First-principles data

r2SCAN+rVV10 predicts that Fr2TbAgBr6 (Fm-3m) (remark: 4f levels left out) has a calculated min. direct gap of 4.22 eV, a calculated fundamental gap including spin–orbit effects of 3.69 eV and a calculated E$_{g}$^dir (with SOC) of 4.08 eV.
DFT (r2SCAN) predicts that Sc$_{6}$PdGe$_{2}$ (scandium palladium germanide) (P-62m) has an optical reflectivity R at 450 nm of 44 %, an optical reflectivity R at 550 nm of 43 %, an optical reflectivity R at 633 nm of 41 % and an optical reflectivity R at 650 nm of 42 %.